DFT results

We ran TASK on V_O defect in the interface region of a-HfO2 on a-In2O3 (0.0 Å into the a-HfO2 from interface 1) (remark: one site in one model; shallow levels aren't counted; a lower structure may be missing) and found that its lowest-formation-energy charge state across the whole amorphous In2O3 band gap is 2 e.